Simulation summary

Compound, Space group, Functional, Average electron effective mass [m_e]
ordered Sc0.25Ga0.25Al0.5N, #6, DFT (PBEsol), 0.28